Computed values

We ran HISS on a Ga vacancy near the HfO₂/GaAs(110) interface (GaAs side of interface 2, 3.3 Å in, lower GaAs (110) face against HfO₂, 4 As first neighbours) (remark: one site in one model; the defect moves or rebonds away from this site; the same calculation in HSE06 missed its lab check) and found that its Fermi level position above the GaAs VBM where the stable charge state changes between +1 and -2 is 0.59 eV. When the arsenic vacancy (V_As) close to the interface of gallium-terminated GaAs(001) with Al₂O₃ (depth 4.7 Å into GaAs from interface 1 (top cation-terminated GaAs(001)/Al₂O₃ interface), bonded to 4 Ga) is calculated with TASK (remark: one site in one model; the same calculation in HSE06 missed its lab check), the Fermi level position above the GaAs VBM where the stable charge state changes between +1 and -1 is 0.62 eV.